DFT results

Calculations on a boron-on-silicon substitution in α-quartz SiO2 (space group P3221) (charge +1, spin 1, about C2 symmetry, nucleus: O with 1 B at 1.41 Å and 1 Si at 1.66 Å, 2.2 Å from the atom with the most spin, mean of 2 alike) with PBEsol on HSE06 geometries (remark: a lower, rearranged state exists; HSE06, which gave the structure, may spread the hole too far) yield an a_iso(¹⁷O) of -15.8 MHz, a ¹⁷O anisotropic hfi parameter (A∥ − a)/2 of -21.8 MHz, a C_Q(¹⁷O) of 5.34 MHz and a net spin within the atom's Voronoi cell of 0.316 electrons.
With HSE06, we obtain for ruthenium at an interstitial site in m-HfO2 (charge +1, spin 1/2, about Ci symmetry, nucleus: O with 4 Hf at 2.15 to 2.28 Å, 2.67 Å from the atom with the most spin, mean of 2 alike) an a_iso(¹⁷O) of -43.5 MHz, a ¹⁷O anisotropic hfi parameter (A∥ − a)/2 of -7.91 MHz, a net spin within the atom's Voronoi cell of 0.059 electrons, a PAW-sphere s spin population of the atom of 0.005 electrons and a l = 1 component of the spin population in the atom's PAW sphere of 0.038 electrons.